| crystal | system | theory | remark | binding energy (positive if bound) relative to a free SH radical (charge 0 before and after) [eV] | binding energy (positive if bound) relative to a free SH radical (Fermi level at the VBM of Si) [eV] | binding energy (positive if bound) relative to a free SH radical (Fermi level at mid-gap of Si) [eV] | binding energy (positive if bound) relative to a free SH radical (Fermi level at the CBM of Si) [eV] |
|---|---|---|---|---|---|---|---|
| interface between Si4O5N2 and Si(001) | Si dangling bond (backed by three Si, a centre of the Pb family) with added SH near the interface, 0.9 angstroms inside the silicon from interface 1 | hybrid DFT (HSE06) | one site in one model; the site was built around H, so may be tight; a lower structure may be missing; not checked against measurements | 1.20 | 1.20 | 1.20 | 1.16 |